Formula; Case; Method; Remark; Result
hexagonal La2O3(0001) hydroxylated to 10.0 OH groups/nm²; "surface O atom (bonded to H and 2 La; 0.1 Å above the adsorbate-free surface's top heavy atom) beside the adsorbed product of the step O-Zr(NEtMe)3* + H2O → O-Zr(NEtMe)2(OH)* + HNEtMe (earlier: Zr(NEtMe)4 binds at O-H and loses NEtMe as HNEtMe), coverage 0.83 per nm²"; r2SCAN+rVV10; "one of several forms of this termination; the surface is metastable, as it has a lower form; the product may have lower forms"; "O-H bond distance 0.96 Å; smallest bonded O–La distance 2.46 Å; longest O-La bond distance 2.48 Å"
transition state of the gas-phase protolysis Sc(Me-amd)3 + H2O2 → Sc(Me-amd)2(OOH) + HMe-amd; "singlet path; HMe-amd: N,N'-dimethylacetamidine, Me-amd: N,N'-dimethylacetamidinate"; ωB97X-D3(BJ); -; "imag. freq. (abs. value) 423 1/cm; sum of Hirshfeld atomic charges Σq over the fragment from reactant 1 0.03 e"